formula & symmetry & case & method & strain normal to the (0001) plane [%] \\
\hline
HgCd4STe4 & R3m & -0.8% biaxial strain in the (0001) plane & r²SCAN & 0.654 \\